Simulation summary

r²SCAN+D4 predicts that Ga2Cr7Te16 (R-3m) has a net magnetization of 0.0 μB/atom. DFT-HSE06 predicts that Bi2Si4O11 (P42/m) has a net magnetization of 0.0 μB/atom. r²SCAN+rVV10 predicts that Sr3Al3TaSi2O14 (P321) has a net magnetization of 0.0 μB/atom. DFT-r2SCAN gives HgMo3Te3 (P63/m) a net magnetization of 0.0 μB/atom. DFT-r2SCAN predicts that La2SiO2N2 (Pnma) has a net magnetization of 0.0 μB/atom. DFT-r2SCAN predicts that Sc2AlN (P63/mmc) has a net magnetization of 0.2 μB/atom. DFT-r2SCAN predicts that SrMg2As2 (P63/mmc) has a net magnetization of 0.0 μB/atom. DFT-r2SCAN predicts that CsRbTaVN4 (I-4) has a net magnetization of 0.0 μB/atom. DFT-r2SCAN gives strontium monogermanide (Pnma) a net magnetization of 0.0 μB/atom. DFT-HSE06 gives Cs3Cu2AlSn2S8 (P422) a net magnetization of 0.0 μB/atom. r²SCAN+U predicts that GeMoO5 (C2/c) has a net magnetization of 0.0 μB/atom. r²SCAN+U gives Ba2Fe2GeO7 (P21) a net magnetization of 0.0 μB/atom.